Computed values

Ga₄N₃P (P3m1) by DFT (LDA) → density of states within about 0.4 eV of the Fermi level 0.053 states/eV per atom
B₆P (boron subphosphide) (R-3m), neutral B self-interstitial, calculated in a cell of 28 atoms by DFT-r2SCAN → largest shift of a host atom 0.326 Å
TlBS₃(010) surface (P2₁/c), t_film = 11.8 Å by DFT-r2SCAN → calculated smallest direct gap 2.428 eV
MoCoAl₁₀ (R-3), Zn replacing Al (next to 9 Al and 3 Co), Zn doping level: 2.5% by DFT-PBEsol → density of states within about 0.4 eV of the Fermi level 0.450 states/eV per atom
GaSc₂N₃(10-10) surface (P-3m1), t_film = 8.2 Å by DFT-PBE → electron affinity 3.42 eV
HfSe2 (P21/c), (001) surface, 6.5 Å film by DFT-r2SCAN → ionization potential 6.31 eV
Mg₂Sn₃O₈ (P6₃mc) by DFT-HSE06 → calculated widest gap near the Fermi level 3.904 eV, calculated gap between filled and empty levels 3.904 eV
CdSnO₃ (cadmium metastannate) (C2/m), (001) facet, t_film = 21.1 Å by LAK → electron affinity 5.82 eV
Cs₂PdI₆(100) surface (I4/mmm), t_film = 18.5 Å by DFT-PBE → ionization potential 5.88 eV
PtNiSi2 (Pmn21), (100) surface, 5.3 Å film by DFT-PBE → density of states within about 0.2 eV of the Fermi level 0.476 states/eV per atom
RbK₃Se₂Br₆Cl₆ (R3m) by SevenNet-l3i5 (machine-learned potential) (remark: doubtful: it includes the strain energy of another functional's geometry) → formation energy -1.05 eV/atom
CoCu₂(110) surface (I4/mmm), t_film = 5.2 Å by revPBE → density of states within about 0.2 eV of the Fermi level 0.869 states/eV per atom, spin polarisation near the Fermi level -66.29 %, largest spin moment on one atom 1.817 μB
PdNiSi2 (P21/m), (010) surface, 8.4 Å film by DFT (LDA) → calculated band gap 0.00 eV
diamond-cubic germanium(001) surface, d_slab = 4.3 Å, hydrogen termination by DFT-PBE → electron affinity 3.44 eV
Si₂CGe (R3m) by RPBE (remark: doubtful: it includes the strain energy of another functional's geometry) → formation energy 0.43 eV/atom
WMo3S8 (Pmm2), neutral S vacancy (site 1 of 4), 24-atom cell, from the pure elements by rev-vdW-DF2 → formation energy 3.36 eV